TiN(111), with a full layer of O in the places of the next N, and H on one O in three versus methylated amorphous SiO2 (a model of SiOCH), with 2.8 Si-CH3 and 1.4 OH per nm², initial uptake of bis(ethylcyclopentadienyl)ruthenium after the inhibitor (dimethylamino)trimethylsilane (100 Pa; a layer with a one-molecule gap in each cell wherever it stays, which leaves SiOCH with none), 10 Pa precursor partial pressure by transition-state theory on optB88-vdW//r2SCAN+rVV10 (no better than guessing on published processes) (remark: r2SCAN+rVV10 missed its lab check on sticking probabilities; first steps on ideal surfaces, not a film's selectivity; one patch of a glass that a learned potential made; the slab may have a lower form; this approach missed its lab check on selectivity; uptake on SiOCH may be too high; uptake on oxidised TiN is rough) → decimal log of the ratio of uptake rates on oxidized TiN and on SiOCH at 250 °C 3.9, decimal log of the ratio of uptake rates on oxidized TiN and on SiOCH at 350 °C 2.5